DFT results

Calculations on NbOClBr monolayer, NbOI₂ structure type, alternately Cl- and Br-bridged, dimerized across Cl (uniform polarization reversal at fixed lattice) with HSE06 on r²SCAN+rVV10 geometries (remark: not checked against measurements; not at this method's own saddle) yield a switching barrier of 38.61 meV per 8-atom cell.